* an adlayer of CN on Al/Ir-terminated IrAl(110), 1.02 nm² cell: r2SCAN+rVV10//rev-vdW-DF2 (remark: not checked against measurements) adlayer formation energy per adsorbate at 7.8 nm⁻², from CH4(g), NH3(g) and H2(g) 2.59 eV, adlayer formation energy per adsorbate at 11.7 nm⁻², from CH4(g), NH3(g) and H2(g) 3.22 eV
* TiN(111) with a mixed O/OH termination (O:OH = 2:1) filling all sites of the next N layer, surface O atom (bonded to 3 Ti, and to Al of the adsorbate; level with the adsorbate-free surface's top heavy atom) beside reacted AlMe2(OiPr) (turned into C5H14AlO (with H from the slab, on O)), adsorption density 1.08 nm⁻²: PBEsol ΔSCF on r2SCAN+rVV10 geometries (remark: its lab check passed, but had no case like this; an idealized termination; other products may be lower) oxygen 1s electron binding energy below the Fermi level after calibration against a single experimental peak 531.24 eV
* cubic Mo in Im-3m, P on Mo's site at the 1/2⟨111⟩ 71° mixed dislocation, b = 1/2⟨111⟩, line direction ⟨111⟩, slip plane (110), defect spacing of 8.1 Å along the line: PBEsol P nearest-neighbour distance at the dislocation core 2.37 Å, Löwdin charge on P at the dislocation core -0.11 e, distance of the lowest-energy site from the dislocation core centre 1.3 Å, excess Voronoi volume of its most stable site in the clean dislocation core -3.4 %
* β-Ga2O3 (C2/m) with Sn on 2.5% of the Ga sites (9.5×10²⁰ cm⁻³), periodic array of neutral dopants, site beside 6 O, at the undoped r2SCAN lattice: r2SCAN (remark: not checked against measurements) change in Fermi level penetration into the conduction band caused by the spin–orbit interaction (undoped host, rigid-band model, matched electron concentration) 0.000 eV
* amorphous indium gallium oxide with an atomic In:Ga ratio of 1:2, In atom (bonded to 6 O; 2.72 Å from the defect) at interstitial H (charge -1; as a hydroxyl; nearest metals Ga at 2.5 Å, In at 2.6 Å, Ga at 2.7 Å, In at 2.7 Å and In at 3.5 Å): r2SCAN (remark: such values missed their lab check, which had only other elements; a learned potential made the glass; metals trap two of the electrons, and in HSE06 such forms are almost never as stable as charge +1; includes a lasting rearrangement of the glass) nuclear quadrupole interaction constant C_Q(¹¹⁵In) -174 MHz, asymmetry parameter of the nuclear quadrupole interaction 0.88
* CHC(O)CCHCHC* → CCHCHCCO* + CH* on Rh(211): RPBE//rev-vdW-DF2 forward barrier E_a,fwd, referenced to the adsorbed reactant 0.73 eV
* CH3-precovered (6.8 nm⁻²), Al-terminated θ-CuAl2(001) with adsorbed Al(CH3)3, 1.46 nm² surface supercell: rev-vdW-DF2 (remark: this method missed its lab check on clean surfaces; the surface itself rearranges; it binds differently on the clean surface) adsorption energy difference from the bare surface (positive if weaker) 0.48 eV
* an O vacancy in amorphous In-Ga-Zn oxide (In:Ga:Zn = 4:2:3), 168-atom sample no. 5, Fermi level at the conduction band minimum, against ½O2: HSE06 (remark: a learned potential made the glass; not checked against measurements) ΔE_f(min) + ΔE_m(long-range) for charge state +2 3.49 eV
* In-Ga-Zn oxide (amorphous, 5:1:6 metal atomic ratio), O atom (bonded to 1 In and 3 Zn; 3.47 Å from the defect) at interstitial H (charge -1; as H on metal; nearest metals Zn at 1.7 Å, Zn at 1.8 Å, Zn at 2.7 Å, Zn at 3.1 Å and Zn at 3.2 Å): r2SCAN (remark: not checked against measurements; a learned potential made the glass; usually not the lowest form at this charge; without the cell's charged background, about 0.2 eV higher per unit of positive charge; with the core hole its sign may differ) initial-state O 1s core-level shift (CLS) from the mean O binding energy in the defect-free film 0.11 eV, initial-state chemical shift of the O 1s XPS binding energy from the same atom's defect-free value 0.08 eV
* gaseous [Cu(NEt2)]2: PBE0-D3(BJ) Cu-N internuclear separation (center-ligand) 2.004 Å, intrinsic atomic orbital (IAO) charge of the central Cu atom 0.53 e, QTAIM atomic charge q(Cu) at the central atom 0.48 e, central atom–central atom distance 2.270 Å
* 2H-AlN, Al vacancy paired with Be replacing Al (V_{Al}–Be_{Al}), N↑ − N↓ equivalent to 0 μB at q = -2 and 1 μB at q = -3: DD-r2SCAN (remark: the spin is unsure; may be a broken-symmetry spin state; the pair isn't bound at some charges) charge-state transition level (2−/3−) referenced to the VBM 3.39 eV, charge-state transition level (2−/3−) under the CBM 3.25 eV
* the gas-phase dissociative ionization e⁻ + Ru(Me-amd)(CO) → Ru(Me-amd) + CO⁺ + 2 e⁻, Me-amd: N,N'-dimethylacetamidinato: PBE0-D3(BJ)//ωB97X-D3(BJ) (remark: not checked against measurements; a ground state's spin is unsure) 0 K thermochemical threshold energy 16.78 eV
* amorphous InGaZnO4, O atom (bonded to 2 In and 2 Zn; 2.72 Å from the defect) at an O vacancy holding one H (charge +1; as H on metal; the missing O was bonded to 3 In and 1 Zn; nearest metals Zn at 1.9 Å, In at 2.0 Å, In at 2.4 Å, In at 2.4 Å and Ga at 3.5 Å): HSE06 on r2SCAN geometries (remark: such values missed their lab check; a learned potential made the glass) ¹⁷O NMR quadrupolar coupling parameter C_Q 2.35 MHz
* hydroxylated low-cristobalite SiO2(101) with 4.9 non-geminal silanols per nm², etch step (*NH)2(*O)SiF + HCl(g) → (*NH)(*O)SiClF···*NH2 (HCl adding across the Si-N back bond; NH in place of two of the site's O neighbours), surface unit cell of 1.63 nm²: rev-vdW-DF2//r2SCAN+rVV10 (remark: not checked against measurements) adsorption energy of the reactant in the initial state, negative when bound -0.35 eV, ΔE_rxn (separated reactants → product) 0.00 eV
* gas-phase electron-impact dissociative ionization CoF(CO)2 + e⁻ → F⁺ + Co(CO)2 + 2e⁻: ωB97M-V//ωB97X-D3(BJ) (remark: not checked against measurements; the double hybrid and the other functionals disagree) 0 K thermochemical threshold energy 22.12 eV
* unimolecular decomposition of Si(O)H2(g) to SiH2(g) and O(g): B2GP-PLYP-D3(BJ)//ωB97X-D3(BJ) (remark: not checked against measurements) bond cleavage energy at 0 K 6.31 eV
* CCHCHCHC* → CCHCCHC* + H* on Ru(0001): optB88-vdW//rev-vdW-DF2 (remark: not checked against measurements) energy of reaction with all species adsorbed separately 0.70 eV
* a free-standing (001) film of 6 cation layers cut from antipolar orthorhombic (Pbca) HfO2, indexed on a 10.0 × 5.2 × 5.0 Å cell, with 2 H2O taken up on each face per 52 Å² cell: r2SCAN+rVV10 (remark: not checked against measurements; sensitive to the arrangement of H) ⟨M–O⟩ bond length of 3-coordinated O at the lower-vacuum-level termination 2.08 Å, mean net Bader charge of O with 3 nearest-neighbor cations at the face with the lower E_vac -1.28 e, ⟨M–O⟩ bond length of 4-coordinated O at the lower-vacuum-level termination 2.20 Å, mean net Bader charge of O with 4 nearest-neighbor cations at the face with the lower E_vac -1.35 e, average cation–OH bond length for OH coordinated to 1 cation on the lower-vacuum-level face 1.97 Å, mean QTAIM charge of OH bonded to 1 cation at the surface with the lower vacuum energy level -0.65 e
* wurtzite ZnO with indium substituted on 4.17% of cation sites and a compensating cation-vacancy concentration of 2.08% of cation sites, fully relaxed, single Zn45In2O48 SQS, single domain: r2SCAN+rVV10 (remark: not checked against measurements) elastic tensor component C11 192 GPa, elastic tensor component C12 121 GPa, elastic tensor component C13 102 GPa, elastic tensor component C33 173 GPa, elastic tensor component C44 35 GPa
* amorphous gallium zinc oxide with an atomic Ga:Zn ratio of 1:1, Ga atom (neighbours O at 1.80, 1.82 and 1.84 Å; nearest metal Zn at 2.77 Å; 1.89 Å from the defect) with the most spin in its sphere at an O vacancy (charge +1; the missing O was bonded to 2 Ga and 2 Zn; nearest metals Ga at 1.9 Å, Zn at 1.9 Å, Zn at 2.5 Å, Zn at 3.0 Å and Ga at 3.1 Å): r2SCAN (remark: not checked against measurements; a learned potential made the glass; this method's Ga and In couplings were 30 to 70% too small in two measured radicals; the isotropic part lacks core polarization; this form is never the stable one in HSE06) ⁶⁹Ga isotropic hyperfine coupling constant 961 MHz, ⁶⁹Ga hyperfine tensor eigenvalue closest to zero 912 MHz, gallium-69 principal hyperfine parameter A of intermediate magnitude 916 MHz, ⁶⁹Ga HFC tensor principal value of greatest magnitude 1055 MHz
* tetragonal (P42/nmc) HfO2 with Lu on 12.5% of the cation sites and compensating vacancies on 3.12% of the O sites, stress-free, one quasi-random Hf28Lu4O62 cell: LDA (remark: not checked against measurements) calculated energy gap (counting any defect levels) 4.11 eV
* an isolated pair of neutral Cu and Sb atoms, lowest electronic state found, relative to the separate atoms: scalar-relativistic ωB97M-V (remark: not checked against measurements) interatomic potential energy U(r) at r = 0.7 Å 683.0 eV, interatomic potential energy U(r) at r = 0.8 Å 419.4 eV, interatomic potential energy U(r) at r = 0.9 Å 263.0 eV, interatomic potential energy U(r) at r = 1 Å 162.8 eV, interatomic potential energy U(r) at r = 1.1 Å 100.7 eV, interatomic potential energy U(r) at r = 1.2 Å 62.92 eV
* rutile TiO2 in P4_2/mnm, Ga replacing Ti (Ga_{Ti}), q = 0, S = 1/2, approximately C1 symmetry: PBEsol on HSE06 geometries spin population summed over all Ga atoms -0.01 electrons, spin population summed over all O atoms 1.10 electrons, spin population summed over all Ti atoms -0.10 electrons
* elementary step H2O* → OH* + H* on the Si-terminated (011) surface of MnP-type RhSi (axes b < a < c): optB88-vdW//rev-vdW-DF2 (remark: not checked against measurements) energy of reaction with all species adsorbed separately -0.98 eV